First-principles data

monoclinic Pt2Sb3Sn (space group Pm, no. 6) / DFT (r2SCAN) / states at the Fermi level per eV per atom of its element (Pt 5d): 0.082 / states at the Fermi level per eV per atom of its element (Sn 5s): 0.024 / states at the Fermi level per eV per atom of its element (Sn 5p): 0.23 / states at the Fermi level per eV per atom of its element (Sb 5s): 0.021 / states at the Fermi level per eV per atom of its element (Sb 5p): 0.26